compound, space group, theory, splitting between the top two valence bands at the VBM [eV], closest approach in energy of the next band to the lowest conduction band in the vicinity of the CBM [eV], minimum energy spacing between the highest and second-highest valence bands near the band edge [eV]
lithium chromium selenide (LiCrSe2), R-3m, r2SCAN, 0.00, 0.43, 0.00